amorphous-phase InGaZnO4, Ga atom (bonded to 4 O at 1.83 to 1.93 Å), pristine, quenched model 4 by HSE06 on r²SCAN geometries (remark: such values missed their lab check; a learned potential made the glass) -> quadrupole coupling C_Q of ⁷¹Ga 20.4 MHz